At the DFT (PBEsol) level, the Sn_Zr defect in rocksalt zirconium(III) nitride (remark: not checked against measurements) shows a principal value of the isotropic elastic dipole tensor, P (positive = expansive) of 5.2 eV.
At the DFT (r2SCAN) level, the Ga_Cu defect in fcc copper (remark: the same calculation in PBEsol missed its lab check) shows a principal value of the isotropic elastic dipole tensor, P (positive = expansive) of 3.0 eV.
According to hybrid DFT (HSE06), the Mg_C–B_C complex in carbon [Fd-3m] (lowest formation energy configuration for each q) has a principal value of the isotropic elastic dipole tensor, P, for q = +1 and EF = E_VBM (positive = expansive) of 31.1 eV.
According to DFT (r2SCAN), the In_Ni defect in β-nickel monoaluminide (remark: not checked against measurements) has a principal value of the isotropic elastic dipole tensor, P (positive = expansive) of 15.1 eV.
At the DFT (PBEsol) level, the Zn_Mo defect in bcc molybdenum (remark: this method missed its lab check) shows a principal value of the isotropic elastic dipole tensor, P (positive = expansive) of -3.0 eV.
At the RPBE level, the Li_Co defect in fluorite-type cobalt disilicide [Fm-3m] (remark: not checked against measurements) shows a principal value of the isotropic elastic dipole tensor, P (positive = expansive) of 4.3 eV.
According to DFT (PBEsol), the Re_Ti defect in rocksalt titanium(IV) carbide (remark: not checked against measurements) has a principal value of the isotropic elastic dipole tensor, P (positive = expansive) of -2.1 eV.
At the DD-r2SCAN level, the Ti_Ge defect in diamond-cubic germanium (lowest formation energy configuration for each q) shows a principal value of the isotropic elastic dipole tensor, P, for q = 0 (positive = expansive) of 3.5 eV.